Computed values

CsGdP4O12 (P21/c) by DFT (r2SCAN) => nearest neighbours (P–O) 1.48 Å, nearest neighbours (Gd–O) 2.33 Å, nearest neighbours (Cs–O) 3.08 Å